Simulation summary

| Compound | Symmetry | Functional | Remark | Highest-frequency Γ mode without LO–TO splitting [cm⁻¹] |
|---|---|---|---|---|
| CdZn₂Te₃ | Imm2, No. 44 | HSEsol | without LO-TO splitting | 184 |
| Mg₄CdS₅ | I4̄m2, No. 119 | r2SCAN meta-GGA | without LO-TO splitting | 409 |
| MgZn₃O₄ | Cm, No. 8 | B3LYP | without LO-TO splitting | 545 |
| NiCoV₄O₁₂ | C2, No. 5 | r2SCAN+U | without LO-TO splitting | 969 |
| BaSrO₂ | R3̄m, No. 166 | HSEsol | without LO-TO splitting | 424 |
| Rb₂Ti₄O₉ | C2/m, No. 12 | r2SCANh | without LO-TO splitting | 935 |
| LaHfSbO₆ | P312, No. 149 | r2SCAN meta-GGA | without LO-TO splitting | 660 |
| Ba4Nb2WO12 | R-3m | r2SCANh | without LO-TO splitting | 872 |
| Li2Ta4O11 | R-3c | r2SCANh | without LO-TO splitting | 910 |
| MgCd₄Te₅ | I4̄m2, No. 119 | HSEsol | without LO-TO splitting | 274 |
| SiSe | Cmcm, No. 63 | B3LYP | without LO-TO splitting | 514 |
| InGaTeO₆ | P321, No. 150 | r2SCAN meta-GGA | without LO-TO splitting | 763 |